DFT results

RPBE at r²SCAN's lattice gives the vacancy-silicon pair (Va_{N}–Si_{N}) in β-trisilicon tetranitride (C1 geometry, q = +2) a Si-N bond distance at the defect site of 1.936 Å.